{"formula": "MgCd4O5", "sg": "I4/m", "case": "(0 0 1) slab", "xc": "r2SCAN", "surface formation energy [J/m²]": 0.8}